When interfacial Cr in the Ir(111)/Ti-TiN(111) coincidence interface (Ti-terminated TiN) (one solute atom per 1.02 nm², matched at 16:13 surface cells, rotated by 13.9°, TiN strained by 0.8% and 0.8%) is calculated with r2SCAN meta-GGA (remark: not checked against measurements; an idealized interface, with no sites tried inside the TiN; the conductor would break within itself first), the free-surface segregation energy in iridium, solute on the Ir fracture surface, referenced to a bulk substitutional site (negative if bound) is -0.23 eV.

We ran r2SCAN meta-GGA on Si solute atom at a CSL interface of Ir(111) and Ti(0001) (one solute atom per 1.02 nm², matched at 16:13 surface cells, rotated by 13.9°, Ti strained by 2.7% and 2.7%) (remark: not checked against measurements; an idealized interface, with no sites tried inside the Ti; the interface's composition is only metastable; a lower structure may exist; the conductor would break within itself first) and found that its solute segregation energy from a bulk Ir substitutional site to the Ti fracture surface (negative = favourable) is 0.10 eV.

We ran r2SCAN meta-GGA on Sn at the Σ3 (111)[1-10] symmetric tilt grain boundary in fcc Ir (one solute atom per 0.77 nm²) (remark: not checked against measurements) and found that its surface segregation energy from a substitutional site in bulk Ir, solute left at its as-cleaved site (negative if bound) is -2.04 eV.

We ran r2SCAN meta-GGA on Ru at the Ir/α-Al2O3 coincidence phase boundary, (111) plane of Ir against the Al-terminated (0001) plane of α-Al2O3 (one solute atom per 0.77 nm², matched at 3:1 surface cells, rotated by 30°, Al2O3 strained by -1.1% and -1.1%) (remark: not checked against measurements; an idealized interface, with no sites tried inside the Al2O3; the cell's two interfaces act on each other across the thin layer) and found that its free-surface segregation energy in iridium, solute on the Ir fracture surface, referenced to a bulk substitutional site (negative if bound) is -0.09 eV.

We ran r2SCAN meta-GGA on Mg at the coincidence interface of Ir(111) with Si-terminated 3C-SiC(111) (one solute atom per 0.77 nm², matched at 4:3 surface cells, rotated by 30°, SiC strained by 1.9% and 1.9%) (remark: not checked against measurements; an idealized interface, with no sites tried inside the SiC; the conductor would break within itself first) and found that its free-surface segregation energy in iridium, solute on the Ir fracture surface, referenced to a bulk substitutional site (negative if bound) is -0.68 eV.